Calculated properties

| formula | space group | case | method | result | lab value |
|---|---|---|---|---|---|
| orthorhombic ordered Hf0.5Ti0.5O2 | Pnc2 | +2.4% biaxial strain in the (001) plane, other dimensions held | MACE-MPA-0 (machine-learned potential) | E(ε) − E(0) 17.83 meV atom⁻¹; mean in-plane stress (negative in compression) 9.892 GPa | - |
| zinc-blende ZnS | - | at 3 GPa | GGA-PBE | direction-averaged optical dielectric constant 5.971; directionally averaged long-wavelength refractive index 2.444; ne − no 0.000 | ZnS (wurtzite, P63mc) at ambient pressure: size of the birefringence 0.004 (single crystal, at 1400 nm); ZnS (zincblende, F-43m) at ambient pressure: electronic permittivity 5.07, refractive index 2.3 |
| trigonal GeSi4Sn | P3m1 | +1.5% uniaxial strain along [1-100], other dimensions held | HSE | theoretical band gap Eg 0.7 eV | - |
| cubic barium titanate | Pm-3m | at 4.5 GPa | GGA-PBE | effective mass of electrons 0.59 m0 | BaTiO3 (P4mm) at ambient pressure: electron mass 6.5 m_e |